formula, space group, system, theory, remark, magnetic moment per atom [Bohr magnetons per atom]
monoclinic HfS6SnV, "Cm, monoclinic", -, HSE06+D3(BJ), -, 0.1
Fe4Pd5, I4/mmm, "(110) surface, 11.3 Å film", HSE12, "doubtful: the cells may be in different spin or electronic states, so their differences needn't come from the stated change", 1.7
(100)-oriented tetragonal InNi2Pu2 surface, "P4/mbm, tetragonal", slab thickness = 3.5 Å, DFT-HSE06, not the ground state, 2.1
tetragonal O6Pb2ReZn, "I4/m, tetragonal", -, DFT-HSE06, -, 0.1